Computed values

When GeSi10C (space group P3m1) (+1.5% biaxial strain in the (11-20) plane) is calculated with MACE-MPA-0 (machine-learned potential), the energy relative to the unstrained cell is 4.337 meV/atom and the mean in-plane stress, positive in tension is 2.389 GPa.
We ran DFT-PBEsol on ScGaN2 (space group R-3m) (+0.8% uniaxial strain along [11-20]) and found that its energy relative to the unstrained cell is 0.525 meV/atom and its uniaxial stress, positive in tension is 2.272 GPa.
We ran PBEsol+D3(BJ) on zinc-blende boron phosphide (+4.5% shear strain between [110] and [001]) and found that its energy relative to the unstrained cell is 13.88 meV/atom and its shear stress is 8.739 GPa.
We ran DFT-PBEsol on Cu2 Ge1 La6 Se14 Si1 (space group P3) (-1.2% uniaxial strain along [1-100]) and found that its energy relative to the unstrained cell is 0.877 meV/atom and its uniaxial stress, positive in tension is -0.920 GPa.